DFT results

## amorphous ternary oxide containing indium and gallium in a mole ratio of 1 to 5, Ga atom (bonded to 5 O at 1.88 to 1.98 Å) (the higher in coupling of 2 such), pristine, quenched model 7
HSE06 on r²SCAN geometries results
remark: such values missed their lab check; a learned potential made the glass
nuclear quadrupole coupling constant C_Q of ⁷¹Ga: 19.5 MHz

## amorphous ternary oxide containing gallium and zinc in a mole ratio of 2 to 1, Ga atom (bonded to 5 O at 1.89 to 1.98 Å), pristine, quenched model 3
r²SCAN results
remark: such values missed their lab check; a learned potential made the glass; the sign means little, as η is near 1
nuclear quadrupole coupling constant C_Q of ⁷¹Ga: 7.2 MHz
asymmetry parameter η of the electric field gradient tensor: 0.95

## a-Ga2O3, Ga atom (with a share of the trapped electrons; neighbours O at 1.87, 1.96 and 2.02 Å; nearest metal Ga at 2.53 Å; 5.79 Å from the defect) at interstitial H (charge -1; as a hydroxyl; nearest metals Ga at 2.5 Å, Ga at 2.5 Å, Ga at 2.7 Å, Ga at 2.9 Å and Ga at 3.1 Å)
LAK on r²SCAN geometries results
remark: such values missed their lab check; a learned potential made the glass; metals trap two of the electrons; the sign means little, as η is near 1
nuclear quadrupole coupling constant C_Q of ⁷¹Ga: -24.3 MHz
asymmetry parameter η of the electric field gradient tensor: 0.97

## amorphous ternary oxide containing gallium and zinc in a mole ratio of 5 to 1, Ga atom (bonded to 5 O at 1.88 to 2.07 Å), pristine, quenched model 5
HSE06 on r²SCAN geometries results
remark: such values missed their lab check; a learned potential made the glass
nuclear quadrupole coupling constant C_Q of ⁷¹Ga: 9.5 MHz